| crystal | case | method | remark | binding energy E_b of the zinc 2p3/2 level with respect to the vacuum level of the surface without adsorbates (calibrated to one measured line) [eV] |
|---|---|---|---|---|
| clean wurtzite ZnO(10-10) | surface Zn atom (bonded to 3 O, and to Cl of the adsorbate; 0.1 Å above the adsorbate-free surface's top heavy atom) beside reacted SiMe3Cl (split into C3H9Si (on O) and Cl (on Zn)), surface coverage 0.75 nm⁻² | r2SCAN ΔSCF on r2SCAN+rVV10 geometries | its lab check passed, but had no case like this; its calibration, in a metal, may not carry over; other products may be lower | 1027.13 |